DFT results

Q: What does DFT-PBEsol give for orthorhombic perovskite KNbO₃ (-1.5% biaxial strain in the (100) plane)?
A: The unit-cell edge length a is 3.991 Å, the length of lattice vector b is 5.594 Å, the unit-cell edge length c is 5.611 Å, the crystal density is 4.773 g/cm^3, the ⟨dNN⟩ is 2.090 Å and the smallest first-neighbour distance of oxygen is 1.904 Å.
As measured, KNbO3 (perovskite, Amm2) has a = 4.007 Å (on the paper's own axes). As measured, unstrained KNbO3 (rhombic, Amm2) has a density of 4.64 g/cm³.

Task: estimate the DFT-r2SCAN result for Al₂CGeMg [P3m1] (at 3 GPa).
Answer: unit-cell edge length a 3.715 Å, unit-cell edge length c 6.211 Å, crystal density 3.645 g/cm^3 and ⟨dNN⟩ 2.259 Å